First-principles data

When a (211)-oriented surface of cubic perovskite SrSiO3 (half a plane of O termination above SrSiO, from the bulk band edges) is calculated with DFT-HSE06, the E_vac − E_VBM is 7.1 eV. We ran r2SCAN+rVV10 on a (001)-oriented surface of monoclinic (H3O)2ZrF6 in C2/c, no. 15 (H termination above F (out of HF), half a plane of O, H (out of HF) and H, from the bulk band edges) and found that its E_vac − E_VBM is 9.7 eV. When a (11-1)-oriented surface of monoclinic KSi2P3 in C2/c, no. 15 (2 P termination above Si and 2 P, from the bulk band edges) is calculated with DFT-HSE06, the E_vac − E_VBM is 5.0 eV. We ran DFT-HSE06 on a (010)-oriented surface of monoclinic TiSn9O20 in C2/m, no. 12 (5 O termination above TiSn9O10, from the bulk band edges) and found that its E_vac − E_VBM is 9.0 eV. We ran DFT-HSE06 on the (0001) surface of Mo2Se3S in P-6m2 (ending in S over Mo, from the bulk band edges) and found that its E_vac − E_VBM is 5.5 eV. We ran r2SCAN+rVV10 on a (001)-oriented surface of orthorhombic Cs2ReO3Cl3 in Pnma, no. 62 (CsOCl2 termination above Cs, from the bulk band edges) and found that its E_vac − E_VBM is 6.2 eV. We ran DFT-HSE06 on a (100)-oriented surface of defect chalcopyrite HgAl2S4 (half a plane of S termination above half a plane of S and HgAl2, from the bulk band edges) and found that its E_vac − E_VBM is 7.9 eV. We ran DFT-HSE06 on the (111) surface of Sc2Ti2O7 in C2/m (ending in O over O and Sc, from the bulk band edges) and found that its E_vac − E_VBM is 7.8 eV. We ran DFT-HSE06 on the (21-34) surface of ZrNb3O6 in R-3 (ending in Zr0.5Nb0.5O2 (out of ZrNb3O6) over Zr0.5Nb2.5O4 (out of ZrNb3O6) and ZrNb3O6, from the bulk band edges) and found that its E_vac − E_VBM is 3.8 eV. We ran DFT-r2SCAN on a (011)-oriented surface of orthorhombic La3BiO7 in Cmcm, no. 63 (O termination above 2 O, from the bulk band edges) and found that its E_vac − E_VBM is 5.9 eV. We ran DFT-HSE06 on a (001)-oriented surface of monoclinic GaAl7N8 in Cm, no. 8 (GaAlN2 termination above Al2N2, from the bulk band edges) and found that its E_vac − E_VBM is 6.7 eV. We ran DFT-r2SCAN on a (11-1)-oriented surface of monoclinic RbSO2F in P21/m, no. 11 (O termination above SF, from the bulk band edges) and found that its E_vac − E_VBM is 6.5 eV. When a (001)-oriented surface of monoclinic HfZrO4 in P21, no. 4 (O termination above O and Zr, from the bulk band edges) is calculated with DFT-HSE06, the E_vac − E_VBM is 8.6 eV. When a (10-1)-oriented surface of monoclinic Ca4GeN4 in P21/c, no. 14 (Ge termination above N, from the bulk band edges) is calculated with DFT-r2SCAN, the E_vac − E_VBM is 4.1 eV. When the (01-1) surface of C14H6K2O18Tb2 in P-1 (ending in H (out of HO) over half a plane of H, K, O, O (out of HO) and H, from the bulk band edges) is calculated with DFT-HSE06 (remark: 4f levels left out), the E_vac − E_VBM is 6.7 eV. When a (100)-oriented surface of tetragonal Zn2SiO4 in I-42m, no. 121 (2 O termination above Zn2Si, from the bulk band edges) is calculated with DFT-HSE06, the E_vac − E_VBM is 9.6 eV. When a (010)-oriented surface of betaII-Li2ZnSiO4 (Li2O2 termination above ZnSiO, from the bulk band edges) is calculated with DFT-r2SCAN, the E_vac − E_VBM is 6.4 eV. When a (100)-oriented surface of orthorhombic MgCd3Te4 in Amm2, no. 38 (Cd2Te2 termination above MgCdTe2, from the bulk band edges) is calculated with r2SCAN+rVV10, the E_vac − E_VBM is 5.7 eV. We ran DFT-HSE06 on a (21-30)-oriented surface of trigonal Rb2PdC2 in P-3m1, no. 164 (Rb termination above PdC2, from the bulk band edges) and found that its E_vac − E_VBM is 3.5 eV. We ran DFT-r2SCAN on a (010)-oriented surface of orthorhombic BaGa2O4 in Cmc21, no. 36 (Ba termination above BaO2, from the bulk band edges) and found that its E_vac − E_VBM is 4.8 eV. We ran DFT-r2SCAN on a (100)-oriented surface of monoclinic Lu2ZnO4 in C2/m, no. 12 (O termination above O and Lu, from the bulk band edges) and found that its E_vac − E_VBM is 6.6 eV. When a (001)-oriented surface of orthorhombic Sn(SCN)F in Pnma, no. 62 (S termination above SnC, from the bulk band edges) is calculated with r2SCAN+rVV10, the E_vac − E_VBM is 5.9 eV. When a (001)-oriented surface of orthorhombic YScO3 in Pnma, no. 62 (2 O termination above O, from the bulk band edges) is calculated with DFT-r2SCAN, the E_vac − E_VBM is 6.1 eV. We ran DFT-HSE06 on a (001)-oriented surface of monoclinic SrSnS2 in P21/c, no. 14 (S termination above Sn, from the bulk band edges) and found that its E_vac − E_VBM is 4.4 eV.